Os8 Pd1 Ru1 [#156], no spin
functional: DFT-r2SCAN
modulus of rigidity (G): 209 GPa
elastic modulus (E): 530 GPa

As1 Cr1 Se2 V2 [#63]
functional: DFT-r2SCAN
formation energy from the elements: -0.80 eV/atom

MnCm2O4 [#139]
functional: r²SCAN+U
mass per unit volume: 10.40 g/cc
energy relative to competing phases: 99 meV per atom

Ag1 B2 Cu1 Se4 [#82]
functional: HSEsol
formation energy from the elements: -0.20 eV/atom

orthorhombic molybdenum nickel boride
functional: DFT-r2SCAN
bulk modulus B: 315 GPa

TlFe4Te5 [Pmm2]
functional: DFT-r2SCAN
magnetization M: 0.00 μB/atom

Au3 Mn4 Pt9 [#221]
functional: DFT-r2SCAN
mass per unit volume: 17.29 g/cc
energy relative to competing phases: 22 meV per atom
cohesive energy of the solid: 5.09 eV/atom
D(EF): 0.55 per eV per atom

kesterite Cu2ZnGeS4 [I-4]
functional: DFT-r2SCAN
formation energy from the elements: -0.57 eV/atom